DFT results

| Crystal | Symmetry | Case | Functional | E<sub>m</sub> (3D) [eV] |
|---|---|---|---|---|
| NiAs-type IrSn | P63/mmc | Ir migration by the interstitial mechanism, path: the easiest that leads in all three directions | r²SCAN on a learned potential's paths | 2.47 |
| Ni3Sn-type ZrNi<sub>3</sub> | - | Ni<sub>i</sub> migration, path: the easiest that leads in all three directions | r²SCAN on a learned potential's paths | 0.39 |